{"formula": "triclinic Cu3 Fe4 O24 P6", "sg": "P-1", "xc": "r2SCAN+U", "electron effective mass along [010] [m_e]": 8.2}
{"formula": "hexagonal lanthanum indate", "sg": "P63cm", "xc": "r²SCAN", "conduction-band effective mass parallel to the ab plane [m_e]": 0.40, "electron effective mass along [001] [m_e]": 0.53}
{"formula": "KNaZnS2", "sg": "C2/c", "xc": "r2SCAN+rVV10", "electron effective mass along [10−1] [m_e]": 0.28, "electron effective mass along [010] [m_e]": 0.30, "electron effective mass at 17° from [101] [m_e]": 0.32}
{"formula": "monoclinic Ag1 Cl6 Rb1 Y1", "sg": "C2", "xc": "r2SCAN+rVV10", "electron effective mass along [010] [m_e]": 9.2, "me* along a [m_e]": 25}
{"formula": "monoclinic thulium borate", "sg": "C2/c", "xc": "r²SCAN", "electron effective mass at 18° from [101] [m_e]": 1.2, "electron effective mass at 8° from [10−1] [m_e]": 1.4, "electron effective mass along [010] [m_e]": 2.4}
{"formula": "Cs2Tl2PtO6", "sg": "C2/m", "xc": "r²SCAN", "electron effective mass at 7° from the c axis [m_e]": 0.57, "effective mass of electrons at an angle of 7° to the normal of the (100) plane [m_e]": 0.73, "electron effective mass along [010] [m_e]": 0.74}
{"formula": "K3Ce3ThSe8", "sg": "R-3m", "xc": "r2SCAN+rVV10", "conduction-band effective mass parallel to the ab plane [m_e]": 12}
{"formula": "HoAlO3", "sg": "Pnma", "xc": "r²SCAN", "me* along a [m_e]": 1.2, "electron effective mass along [010] [m_e]": 1.9, "electron effective mass along [001] [m_e]": 2.7}
{"formula": "triclinic Cs3 Cu1 Hf2 Te10", "sg": "P-1", "xc": "r2SCAN+rVV10", "electron effective mass at 9° from [1−1−1] [m_e]": 0.90, "electron effective mass at 13° from [11−1] [m_e]": 5.3, "electron effective mass at 11° from [101] [m_e]": 6.7}
{"formula": "CsBa2LaBr8", "sg": "Pmmm", "xc": "r2SCAN+rVV10", "me* along a [m_e]": 20}
{"formula": "trigonal Ca1 Pa1 S6 U1", "sg": "P-31c", "xc": "r2SCAN+rVV10", "conduction-band effective mass parallel to the ab plane [m_e]": 12, "electron effective mass along [001] [m_e]": 12}
{"formula": "kotoite-type manganese orthoborate", "xc": "r2SCAN+U", "electron effective mass along [010] [m_e]": 0.40, "electron effective mass along [001] [m_e]": 0.53, "me* along a [m_e]": 0.54}
{"formula": "tetragonal strontium tetrachloroaluminate", "sg": "I41/acd", "xc": "r2SCAN+rVV10", "conduction-band effective mass parallel to the ab plane [m_e]": 0.47, "electron effective mass along [001] [m_e]": 0.45}
{"formula": "tetragonal iron thioaluminate", "sg": "I-4", "xc": "r²SCAN", "conduction-band effective mass parallel to the ab plane [m_e]": 12, "electron effective mass along [001] [m_e]": 4.1}
{"formula": "orthorhombic Cr1 S3 Y1", "sg": "Pnma", "xc": "r²SCAN", "electron effective mass along [010] [m_e]": 0.36, "me* along a [m_e]": 0.63, "electron effective mass along [001] [m_e]": 0.87}
{"formula": "CdAlCl4", "sg": "P-1", "xc": "r2SCAN+rVV10", "electron effective mass at 8° from [01−1] [m_e]": 0.62, "effective mass of electrons at an angle of 8° to the normal of the (100) plane [m_e]": 1.0, "electron effective mass at 22° from [011] [m_e]": 1.1}
{"formula": "orthorhombic manganese selenite", "sg": "Pnma", "xc": "r2SCAN+U", "electron effective mass along [010] [m_e]": 0.85, "me* along a [m_e]": 1.7, "electron effective mass along [001] [m_e]": 2.1}
{"formula": "rhombohedral ordered Sn0.5Ge0.5Te", "sg": "R-3m", "xc": "r2SCAN+rVV10", "conduction-band effective mass parallel to the ab plane [m_e]": 0.18, "electron effective mass along [001] [m_e]": 0.080}
{"formula": "CsKSnSeS2", "sg": "C2/m", "xc": "r2SCAN+rVV10", "electron effective mass along [010] [m_e]": 0.54, "electron effective mass at 14° from the c axis [m_e]": 0.59, "effective mass of electrons at an angle of 14° to the normal of the (100) plane [m_e]": 0.97}
{"formula": "orthorhombic Li1 Pa1 S4 V1", "sg": "Imma", "xc": "r²SCAN", "electron effective mass along [010] [m_e]": 3.4, "me* along a [m_e]": 5.0, "electron effective mass along [001] [m_e]": 44}
{"formula": "orthorhombic Cl2 Ge1 S1", "sg": "Pnna", "xc": "r2SCAN+rVV10", "electron effective mass along [010] [m_e]": 0.60, "me* along a [m_e]": 0.67, "electron effective mass along [001] [m_e]": 0.76}
{"formula": "Cs2TlCaCl5", "sg": "P4/mmm", "xc": "r2SCAN+rVV10", "conduction-band effective mass parallel to the ab plane [m_e]": 0.48}
{"formula": "trigonal Ba1 F6 Li1 Sc1", "sg": "P-31c", "xc": "r²SCAN", "conduction-band effective mass parallel to the ab plane [m_e]": 37}
{"formula": "orthorhombic I2 S2 Sm1 Y1", "sg": "Pmm2", "xc": "r2SCAN+rVV10", "me* along a [m_e]": 0.81, "electron effective mass along [010] [m_e]": 1.2, "electron effective mass along [001] [m_e]": 2.2}
{"formula": "tetragonal lithium chlorite", "sg": "P42/ncm", "xc": "r2SCAN+rVV10", "conduction-band effective mass parallel to the ab plane [m_e]": 0.92, "electron effective mass along [001] [m_e]": 2.8}
{"formula": "orthorhombic Ni1 O8 Sr4 Ta1", "sg": "Cmmm", "xc": "r2SCAN+U", "me* along a [m_e]": 0.85, "electron effective mass along [001] [m_e]": 0.88, "electron effective mass along [010] [m_e]": 5.0}
{"formula": "YCrTiO5", "sg": "Pbam", "xc": "r2SCAN+U", "electron effective mass along [010] [m_e]": 1.4, "electron effective mass along [001] [m_e]": 4.0, "me* along a [m_e]": 5.6}
{"formula": "LiTlNpS3", "sg": "Cmcm", "xc": "r²SCAN", "electron effective mass along [001] [m_e]": 1.6, "me* along a [m_e]": 3.7}
{"formula": "triclinic Cs1 O2 P1 S1", "sg": "P-1", "xc": "r2SCAN+rVV10", "me* at 19° from the ab-plane normal [m_e]": 0.42, "me* at 19° from the (010) plane normal [m_e]": 0.46, "electron effective mass at 7° from the a axis [m_e]": 0.69}
{"formula": "Zn4MnTe5", "sg": "I-4", "xc": "r2SCAN+rVV10", "conduction-band effective mass parallel to the ab plane [m_e]": 1.9, "electron effective mass along [001] [m_e]": 0.72}
{"formula": "monoclinic Cl1 Co1 S1", "sg": "C2/m", "xc": "r2SCAN+rVV10", "electron effective mass at 5° from the c axis [m_e]": 0.47, "electron effective mass along [010] [m_e]": 1.0, "effective mass of electrons at an angle of 5° to the normal of the (100) plane [m_e]": 2.4}
{"formula": "trigonal Ba1 I1 O6 Tb1", "sg": "P312", "xc": "r²SCAN", "conduction-band effective mass parallel to the ab plane [m_e]": 0.60, "electron effective mass along [001] [m_e]": 0.64}